Calculated properties

| compound | symmetry | theory | result |
|---|---|---|---|
| K2Pd(NO3)4 | P21/c | r2SCAN | mean Bader basin volume (K) 19.9 Å³; mean Bader basin volume (Pd) 18.4 Å³; mean Bader basin volume (N) 5.9 Å³; mean Bader basin volume (O) 15.6 Å³ |
| Rb4AsH | C2/c | r2SCAN+rVV10 | mean Bader basin volume (Rb) 37.7 Å³; mean Bader basin volume (As) 68.6 Å³; mean Bader basin volume (H) 25.2 Å³ |